Computed values

We ran PET-OMat-S (machine-learned potential) on LiCaP [P-6m2] (remark: without LO-TO splitting) and found that its highest optical phonon frequency at Γ is 474 1/cm.
When In4P3Sb [R3m] is calculated with DFT (PBEsol), the formation enthalpy is -0.13 eV/atom.
When CaCo2GeP [I4mm] is calculated with MACE-MPA-0 (machine-learned potential), the wavenumber of the lowest-lying optical phonon at the Brillouin zone centre (negative if imaginary) is 141.8 1/cm.
We ran DFT (PBEsol) on Li2MgZrSe4 [P2/m] and found that its bulk modulus B0 is 48 GPa.